## amorphous InGaZnO4 (cooled at 3 K/ps), Zn atom (neighbours O at 1.91, 1.94, 1.95 and 2.12 Å; H at 1.82 Å; nearest metal In at 3.22 Å; 1.82 Å from the defect) at interstitial H (charge 0; as H on metal; nearest metals Zn at 1.8 Å, Ga at 2.7 Å, Zn at 2.8 Å, Ga at 3.1 Å and Ga at 3.2 Å)
HSE06 on r²SCAN geometries results
remark: a learned potential made the glass; the isotropic part lacks core polarization; this form is never the stable one in HSE06
⁶⁷Zn Fermi contact coupling constant: -48.3 MHz
⁶⁷Zn HFC tensor principal value of least magnitude: -29.5 MHz
⁶⁷Zn hyperfine coupling A_yy (intermediate-magnitude principal value): -53.6 MHz
principal ⁶⁷Zn hyperfine coupling constant of largest magnitude: -61.8 MHz